DFT results

KIO3 [R3]; r²SCAN; n-type DOS effective mass 1.2 m₀; CB effective density of states at 300 K 3.1e+19 cm⁻³; gap to the next-higher conduction band 0.00 eV; hole effective mass m_h* 1.4 m₀; hole DOS effective mass 1.3 m₀; N_v at 300 K 3.9e+19 cm⁻³
AlMnCl5 [C2/c]; r2SCAN+U+rVV10; n-type DOS effective mass 2.1 m₀; CB effective density of states at 300 K 7.7e+19 cm⁻³; energy separation to the next conduction band of the same spin 0.12 eV; hole effective mass m_h* 4.7 m₀; hole DOS effective mass 6.4 m₀; N_v at 300 K 4e+20 cm⁻³
CuYF6 [R-3]; r²SCAN; n-type DOS effective mass 34 m₀; CB effective density of states at 300 K 5e+21 cm⁻³; energy separation to the next conduction band of the same spin 0.00 eV; hole effective mass m_h* 22 m₀; hole DOS effective mass 19 m₀; N_v at 300 K 2.1e+21 cm⁻³
AgYF4 [P4/mmm]; r²SCAN; n-type DOS effective mass 0.58 m₀; CB effective density of states at 300 K 1.1e+19 cm⁻³; gap to the next-higher conduction band 2.45 eV; hole effective mass m_h* 14 m₀; hole DOS effective mass 29 m₀; N_v at 300 K 4e+21 cm⁻³
Ge2MoO6 [C2/c]; r2SCAN+U; n-type DOS effective mass 3.7 m₀; CB effective density of states at 300 K 1.8e+20 cm⁻³; energy separation to the next conduction band of the same spin 0.09 eV; spin splitting between the conduction band edges 0.99 eV; hole effective mass m_h* 4.2 m₀; hole DOS effective mass 5.4 m₀
KPb2LaBr8 [P2/m]; r2SCAN+rVV10; n-type DOS effective mass 1.4 m₀; CB effective density of states at 300 K 4e+19 cm⁻³; gap to the next-higher conduction band 0.24 eV; hole effective mass m_h* 1.9 m₀; hole DOS effective mass 2.9 m₀; N_v at 300 K 1.2e+20 cm⁻³
Gd4Si3S12 [R3c]; r²SCAN; n-type DOS effective mass 17 m₀; CB effective density of states at 300 K 1.7e+21 cm⁻³; energy separation to the next conduction band of the same spin 0.03 eV; hole effective mass m_h* 2.5 m₀; hole DOS effective mass 3.7 m₀; N_v at 300 K 1.8e+20 cm⁻³
MoNaF4 [P21/c]; r2SCAN+U; n-type DOS effective mass 7.2 m₀; CB effective density of states at 300 K 4.9e+20 cm⁻³; energy separation to the next conduction band of the same spin 0.38 eV; hole effective mass m_h* 4.1 m₀; hole DOS effective mass 12 m₀; N_v at 300 K 1.1e+21 cm⁻³
KBaLaF6 [P-6]; r²SCAN; n-type DOS effective mass 25 m₀; CB effective density of states at 300 K 3.2e+21 cm⁻³; gap to the next-higher conduction band 0.07 eV; hole effective mass m_h* 10 m₀; hole DOS effective mass 18 m₀; N_v at 300 K 1.9e+21 cm⁻³
CeLa2Rb3Te6 [C2/m]; r2SCAN+rVV10; n-type DOS effective mass 13 m₀; CB effective density of states at 300 K 1.2e+21 cm⁻³; energy separation to the next conduction band of the same spin 0.00 eV; spin splitting between the conduction band edges 0.13 eV; hole DOS effective mass 18 m₀; N_v at 300 K 1.9e+21 cm⁻³
C6H5NO5S [P-1]; r2SCAN+rVV10; n-type DOS effective mass 13 m₀; CB effective density of states at 300 K 1.1e+21 cm⁻³; gap to the next-higher conduction band 0.15 eV; hole effective mass m_h* 25 m₀; hole DOS effective mass 20 m₀; N_v at 300 K 2.2e+21 cm⁻³
TaKSiO5 [C2/c]; r²SCAN; n-type DOS effective mass 3.8 m₀; CB effective density of states at 300 K 1.9e+20 cm⁻³; gap to the next-higher conduction band 0.27 eV; hole effective mass m_h* 3.3 m₀; hole DOS effective mass 4.9 m₀; N_v at 300 K 2.7e+20 cm⁻³